Computed values

With RPBE//r2SCAN+rVV10, we obtain for the reaction SiCl4(g) → SiCl3* + Cl* (dissociative adsorption) at two neighbouring top atoms (bare Si and bare Si) on otherwise hydrogen-covered silicon (111) surface (1.15 nm² supercell) (remark: not checked against measurements) a reactant adsorption energy (negative if bound) of 0.20 eV and an energy of reaction, from isolated reactants to product of -1.66 eV. Calculations on the reaction (O)2TiCl2* + H2O → (O)2TiCl(OH)* + HCl (co-reactant's ligand exchange; following O-H* + TiCl4 → O-TiCl3* + HCl and then O-H* + O-TiCl3* → (O)2TiCl2* + HCl; the grafted Ti is bonded to two O of the surface) on hydroxylated anatase TiO2(001), with 4.7 terminal OH per nm² (1.28 nm² cell) with HSE06-D3(BJ)//r2SCAN+rVV10 (remark: not checked against measurements) yield a reactant adsorption energy (negative if bound) of -0.66 eV, an overall reaction energy, from separated reactants to separated products of 0.26 eV, an E(adsorbed products) − E(separated reactants), before desorption of -0.16 eV and a desorption energy of the gaseous product of 0.42 eV. With HSE06-D3(BJ)//r2SCAN+rVV10, we obtain for the etch step (*N)2(*NH)TiF + H2O(g) → (*N)2TiF(OH)···*NH2 (H2O adding across the Ti-N back bond (to *NH); Ti in place of the reacting Si atom) on β-Si3N4(0001) with 6.0 NH2 and 6.0 NH per nm² (1.50 nm² cell) (remark: not checked against measurements) an E_ads of the reactant (negative if bound) of -0.51 eV and a ΔE_rxn from isolated reactants to product of -0.34 eV. Calculations on the ligand transfer O* + CCl4 → O-CCl3* + Cl*, which hands Cl to a top Ga atom (originally bonded to 3 O) on clean β-Ga2O3(010) (1.37 nm² supercell) with rev-vdW-DF2//r2SCAN+rVV10 (remark: not checked against measurements; the surface is metastable, as it has a lower form) yield a reactant adsorption energy before reaction (negative means binding) of -0.71 eV and a reaction energy referenced to the separated reactants of -2.71 eV. With RPBE//r2SCAN+rVV10, we obtain for the reaction N-H* + AlMe2(OiPr) → N-AlMe(OiPr)* + CH4 (first ligand exchange) on α-cristobalite SiO2(101) with 4.9 NH2 per nm² (1.63 nm² cell) (remark: not checked against measurements; the surface is metastable, as it has a lower form) a reactant adsorption energy (negative if bound) of -0.47 eV, an overall reaction energy, from separated reactants to separated products of -1.25 eV, a reaction energy at the most stable site found, from separated reactants to separated products of -1.37 eV, an E(adsorbed products) − E(separated reactants), before desorption of -1.20 eV and a desorption energy of the gaseous product of -0.05 eV. With RPBE//r2SCAN+rVV10, we obtain for the etch step (*Ge)(*GeH)(*Si)SiH + H2O(g) → (*Ge)(*Si)SiH(OH) + *GeH2 (H2O breaking the Si-Ge dimer bond) on (100)-(2×1) Si0.5Ge0.5 with one H on each dimer atom (initial bond lengths at one Si site: Si–H 1.49 Å, Si–Si 2.36 Å, Si–Ge 2.40 and 2.45 Å, cell area 1.22 nm²) (remark: not checked against measurements; one random arrangement of the alloy) a reactant adsorption energy before reaction (negative means binding) of 0.10 eV, a reaction energy referenced to the separated reactants of -0.19 eV and a product energy relative to the isolated reactants, at the most favourable site found of -0.27 eV. With ωB97M-V//r2SCAN+rVV10, we obtain for the reaction O-HfI3* + H2O → O-HfI2(OH)* + HI (co-reactant's ligand exchange; following O-H* + HfI4 → O-HfI3* + HI; the grafted Hf is bonded to two O and one OH of the surface) on hydroxylated m-HfO2(-111), OH_t = 2.3 nm⁻² and OH_br = 2.3 nm⁻² (t = terminal, br = bridging) (1.31 nm² supercell) (remark: not checked against measurements) a reactant adsorption energy (negative if bound) of -1.68 eV, an overall reaction energy, from separated reactants to separated products of 0.18 eV, a reaction energy at the most stable site found, from separated reactants to separated products of 0.09 eV, an E(adsorbed products) − E(separated reactants), before desorption of -0.42 eV and a desorption energy of the gaseous product of 0.60 eV. With HSE06-D3(BJ)//r2SCAN+rVV10, we obtain for the etch step (*Ge)(*GeH)2GeH + NH3(g) → (*Ge)(*GeH)GeH(NH2) + *GeH2 (NH3 breaking the Ge-Ge chain bond) on Ge(110), with one H on each top Ge atom (1.36 nm² cell) (remark: not checked against measurements) an E_ads of the reactant (negative if bound) of -0.16 eV and a ΔE_rxn from isolated reactants to product of 1.23 eV. With r2SCAN+rVV10, we obtain for the reaction O2 → O* + O* (dissociative adsorption) on Rh(111) surface, no adsorbates or surface termination groups (0.99 nm² supercell) (remark: not checked against measurements; r2SCAN+rVV10's magnetism here may be an artefact) a reactant adsorption energy (negative if bound) of -1.66 eV and an energy of reaction, from isolated reactants to product of -4.45 eV. Calculations on the reaction C3H8(g) → CH(CH3)2* + H* (dissociative adsorption; CH(CH3)2 goes to the Ga adatom and H to the N rest atom) at an adatom and the nearest rest atom (bare Ga and bare N) on clean GaN(000-1)-(2×2) with Ga adatoms (1.05 nm² supercell) with r2SCAN+rVV10 (remark: not checked against measurements) yield a reactant adsorption energy (negative if bound) of -0.49 eV and an energy of reaction, from isolated reactants to product of -2.58 eV. Calculations on the reaction N-H* + ZrCp(NMe2)3 → N-Zr(C5H5)(NMe2)2* + HNMe2 (first ligand exchange) on AlN(10-10) surface with every top-layer Al capped by one NH2 and every top-layer N capped by one H (0.93 nm² supercell) with HSE06-D3(BJ)//r2SCAN+rVV10 (remark: not checked against measurements) yield a reactant adsorption energy (negative if bound) of -0.99 eV, an overall reaction energy, from separated reactants to separated products of -0.62 eV, a reaction energy at the most stable site found, from separated reactants to separated products of -0.75 eV and an E(adsorbed products) − E(separated reactants), before desorption of -0.28 eV. With RPBE//r2SCAN+rVV10, we obtain for the ligand transfer O* + CCl4 → O-CCl3* + Cl*, which hands Cl to a top Zr atom (originally bonded to 6 O) on bare monoclinic ZrO2(-111) (1.33 nm² cell) (remark: not checked against measurements) a reactant adsorption energy before reaction (negative means binding) of 0.35 eV. With r2SCAN+rVV10, we obtain for the reaction H2O(g) → OH* + H* (dissociative adsorption; OH goes to the In atom and H to the P atom) at the two atoms of one dimer (bare In and bare P) on clean InP(001)-(2×4) with surface heterodimers (2.77 nm² supercell) (remark: not checked against measurements) a reactant adsorption energy (negative if bound) of -0.63 eV and an energy of reaction, from isolated reactants to product of -0.48 eV. With rev-vdW-DF2//r2SCAN+rVV10, we obtain for the ligand transfer F* + SiCl4 → Cl* + SiFCl3, which hands Cl to a top Hf atom (originally bonded to 6 F) on non-crystalline HfF4 (1.39 nm² supercell) (remark: not checked against measurements; one site of one small amorphous model) a reactant adsorption energy before reaction (negative means binding) of -0.40 eV, a net reaction energy including product desorption, relative to the separated reactants of -0.26 eV, an energy of the adsorbed products relative to the separated reactants, before desorption of -0.50 eV and a product desorption energy of 0.24 eV. With HSE06-D3(BJ)//r2SCAN+rVV10, we obtain for the reaction SiH2Cl2(g) → SiH2Cl* + Cl* (dissociative adsorption) at the two atoms of one dimer (bare Si and bare Si) on otherwise H-covered Si(001)-2×1, with one Sb atom just under the site (2.36 nm² cell) (remark: not checked against measurements) a reactant adsorption energy (negative if bound) of -0.55 eV and an energy of reaction, from isolated reactants to product of -1.57 eV. With ωB97M-V//r2SCAN+rVV10, we obtain for the reaction O-H* + SiMe3(OEt) → O-SiMe3* + EtOH (first ligand exchange) on hydroxylated (0001) surface of α-Al2O3 with a bridging OH density of 15.3 nm⁻² (1.37 nm² supercell) (remark: not checked against measurements) a reactant adsorption energy (negative if bound) of -0.88 eV, an overall reaction energy, from separated reactants to separated products of 1.49 eV, a reaction energy at the most stable site found, from separated reactants to separated products of -0.12 eV, an E(adsorbed products) − E(separated reactants), before desorption of 0.79 eV and a desorption energy of the gaseous product of 0.70 eV. Calculations on the reaction BH3(g) → BH2* + H* (dissociative adsorption; BH2 goes to the C atom and H to the Si atom) at an atom of a step's edge and a top atom bonded to it (bare C and bare Si) on H-covered 4H-SiC(0001) with bilayer steps, apart from the reacting sites (2.62 nm² supercell) with HSE06-D3(BJ)//r2SCAN+rVV10 (remark: not checked against measurements; the adsorbed state is at another site) yield a reactant adsorption energy (negative if bound) of -1.22 eV. Calculations on the ligand transfer F* + BBr3 → Br* + BFBr2, which hands Br to the added Al atom (originally bonded to 5 F) on α-AlF3(01-12) with one added AlF3 unit (1.92 nm² cell) with rev-vdW-DF2//r2SCAN+rVV10 (remark: not checked against measurements) yield a reactant adsorption energy before reaction (negative means binding) of -0.57 eV, a net reaction energy including product desorption, relative to the separated reactants of -0.28 eV, an energy of the adsorbed products relative to the separated reactants, before desorption of -0.83 eV and a product desorption energy of 0.55 eV.